Y3Cu4B4C3 (I4/mmm) by DFT (r2SCAN) => average atomic basin volume of yttrium from Bader analysis 13.4 Å3, average atomic basin volume of copper from Bader analysis 12.6 Å3, average atomic basin volume of boron from Bader analysis 7.6 Å3, average atomic basin volume of carbon from Bader analysis 16.0 Å3
La₃RuTl (P6₃/m, hexagonal) by DFT (r2SCAN) => average atomic basin volume of lanthanum from Bader analysis 27.0 Å3, average atomic basin volume of ruthenium from Bader analysis 24.6 Å3, average atomic basin volume of thallium from Bader analysis 46.3 Å3
BaPtZn₂Sn (I4mm, tetragonal) by DFT (r2SCAN) => average atomic basin volume of barium from Bader analysis 25.8 Å3, average atomic basin volume of platinum from Bader analysis 28.0 Å3, average atomic basin volume of zinc from Bader analysis 17.1 Å3, average atomic basin volume of tin from Bader analysis 28.2 Å3
Cs₃Te₂₂ (I4/m, tetragonal) by r2SCAN+rVV10 => average atomic basin volume of cesium from Bader analysis 38.2 Å3, average atomic basin volume of tellurium from Bader analysis 37.3 Å3